Computed values

- tetragonal Cd₄Sn₄SeS₅Te₂ (I4mm): SevenNet-l3i5 (machine-learned potential) (remark: doubtful: the cell and its end members may not have kept one structure) energy of mixing ΔE_mix (reference states: Cd₂Sn₂Se₃Te and Cd₂Sn₂S₃Te, both in space group P4mm) 2.785 meV atom⁻¹